{"compound": "Cu replacing Si at the coincidence-lattice interface between Ru(0001) and Si-terminated CoSi2(111)", "system": "areal solute density 1/0.86 nm⁻², commensurate 7:13 surface cells, θ = 5.2°, ε(Ru) = 2%, 2%", "method": "r²SCAN", "remark": "not checked against measurements; an idealized interface, with no sites tried inside the Ru; the conductor would break within itself first", "free-surface segregation energy from a substitutional site in bulk CoSi2, solute on the Ru fracture surface (negative if bound) [eV]": 0.98}